{"formula": "Ag5CdSr6Y3", "sg": "C2/m", "case": "pair in the far arrangement", "xc": "PBEsol", "DOS within ~0.4 eV of E_F [states/eV per atom]": 0.941, "binding energy E_b of the defect pair (negative for attraction) [eV]": -0.015}
{"formula": "Au3BiSn3", "sg": "R-3", "xc": "r²SCAN+SOC", "DOS within ~0.4 eV of E_F [states/eV per atom]": 0.406}
{"formula": "AlCu4Ge3Y2", "sg": "C222", "xc": "r²SCAN", "DOS within ~0.4 eV of E_F [states/eV per atom]": 0.298}
{"formula": "Al2AsIn4N5", "sg": "Cm", "case": "point defect Ga_{Al} (4-fold site), 1/6 substitution", "xc": "PBEsol", "DOS within ~0.4 eV of E_F [states/eV per atom]": 0.076}
{"formula": "Mn16Al15As", "sg": "Fm-3m", "xc": "r²SCAN", "DOS within ~0.4 eV of E_F [states/eV per atom]": 0.543, "spin polarization P close to the Fermi level [%]": -42.74, "largest atomic spin magnetic moment [Bohr magnetons]": 3.369}
{"formula": "Pt4Rh7Ru", "sg": "P-3m1", "xc": "HSE06", "DOS within ~0.4 eV of E_F [states/eV per atom]": 1.001}
{"formula": "Ca2IrPt3Si4", "sg": "P-4m2", "case": "neutral point defect N_{i}, periodic cell with 30 atoms", "xc": "HISS", "DOS within ~0.4 eV of E_F [states/eV per atom]": 0.241}
{"formula": "Au10CaPd2", "sg": "P-1", "xc": "r²SCAN", "DOS within ~0.4 eV of E_F [states/eV per atom]": 0.320}